Task: estimate the r²SCAN+rVV10 result for polar orthorhombic (Pca21) Hf0.5Zr0.5O2 with Ge on 3.12% of the cation sites and Ti on 3.12% of the cation sites (stress-free, one quasi-random Hf15Zr15GeTiO64 cell, single domain, axis 1 the long one and 3 along the polarization as counted from fluorite) (remark: not checked against measurements).
Answer: elastic constant C11 322 GPa, elastic constant C22 384 GPa, elastic constant C33 384 GPa, elastic constant C23 123 GPa, elastic constant C13 89 GPa and elastic constant C12 118 GPa

Task: estimate the DFT (r2SCAN) result for an O atom (bonded to 2 In and 2 Ga; 2.44 Å from the defect) at an O vacancy holding two H (charge 0; as two H on metals; the missing O was bonded to 1 In and 3 Zn; nearest metals Zn at 1.9 Å, Zn at 2.1 Å, In at 2.1 Å, Zn at 2.8 Å and Zn at 3.3 Å) in a-InGaZnO (In:Ga:Zn = 3:1:1) (remark: not checked against measurements; a learned potential made the glass; with the core hole its sign may differ).
Answer: initial-state O 1s binding-energy shift (relative to its element's mean in the defect-free film) 0.36 eV and initial-state O 1s binding-energy shift (relative to the same atom without the defect) -0.27 eV